DFT results

formula	symmetry	system	method	result
L21 ZrRu2Sn	-	-	WC	electronic DOS in a window of about ±0.2 eV centered on the Fermi energy 0.123 states/eV per atom
RhCuAl	P-3m1	-	GGA-PBEsol	electronic DOS in a window of about ±0.2 eV centered on the Fermi energy 0.489 states/eV per atom; intraband plasma frequency ωp (isotropic average) 5.601 eV; intraband plasma energy for polarisation parallel to the basal plane 5.709 eV; c-axis Drude plasma frequency 5.378 eV; ρ0λ averaged over transport directions 9.359 10⁻¹⁶ Ω m²; in-plane ρ0 × λ (⊥ c) 8.739 10⁻¹⁶ Ω m²
Ca2MnO3	Immm	-	LDA	electronic DOS in a window of about ±0.2 eV centered on the Fermi energy 0.156 states/eV per atom; electron spin polarization in an energy window around EF -12.63 %; largest local magnetic moment (spin contribution) 3.068 μB
Ti5Rh3	Im-3m	-	LDA	electronic DOS in a window of about ±0.2 eV centered on the Fermi energy 1.020 states/eV per atom
ZrHfN2	R-3m	-	r²SCAN+SOC	electronic DOS in a window of about ±0.2 eV centered on the Fermi energy 0.306 states/eV per atom; mean magnitude of the group velocity on the Fermi surface 8.491 10⁵ m/s
Ta2VRh	P4/mmm	-	HSE06	electronic DOS in a window of about ±0.2 eV centered on the Fermi energy 0.651 states/eV per atom; mean magnitude of the group velocity on the Fermi surface 3.946 10⁵ m/s
BaAu2Sn2	I4/mmm	-	HSE06	electronic DOS in a window of about ±0.2 eV centered on the Fermi energy 0.385 states/eV per atom
NbNiAg	P63/mmc	-	rVV10	electronic DOS in a window of about ±0.2 eV centered on the Fermi energy 0.925 states/eV per atom
Nb2GaAl3	R-3m	at 6 GPa	r²SCAN	electronic DOS in a window of about ±0.2 eV centered on the Fermi energy 0.521 states/eV per atom
TaAu6Al	P4/mmm	on the lattice of TaPt6Al	HSE06	electronic DOS in a window of about ±0.2 eV centered on the Fermi energy 0.356 states/eV per atom
HfZrNi4B4	Cmmm	+3.6% shear strain between [001] and [010]	LDA (VWN)	electronic DOS in a window of about ±0.2 eV centered on the Fermi energy 0.545 states/eV per atom
Zr2PdSb3	P-4m2	+1.5% biaxial strain in the (001) plane	SCAN	electronic DOS in a window of about ±0.2 eV centered on the Fermi energy 0.515 states/eV per atom; strain-induced change in total energy 5.178 meV/atom; mean in-plane normal stress in the tension-positive convention 2.517 GPa
AuSnSb	Pmn21	-	HSE06	electronic DOS in a window of about ±0.2 eV centered on the Fermi energy 0.343 states/eV per atom
Ta2Ru	I4/mmm	-	MS2	electronic DOS in a window of about ±0.2 eV centered on the Fermi energy 0.915 states/eV per atom; mean magnitude of the group velocity on the Fermi surface 3.750 10⁵ m/s
WNi2Al3	P4/mmm	-	r²SCAN	electronic DOS in a window of about ±0.2 eV centered on the Fermi energy 0.328 states/eV per atom; intraband plasma frequency ωp (isotropic average) 4.598 eV; intraband plasma energy for polarisation parallel to the basal plane 4.559 eV; c-axis Drude plasma frequency 4.676 eV; ρ0λ averaged over transport directions 14.61 10⁻¹⁶ Ω m²; in-plane ρ0 × λ (⊥ c) 14.68 10⁻¹⁶ Ω m²
In3Ir2Ag	P4/mmm	on the lattice of Cd3Ir2Ag	LAK	electronic DOS in a window of about ±0.2 eV centered on the Fermi energy 0.549 states/eV per atom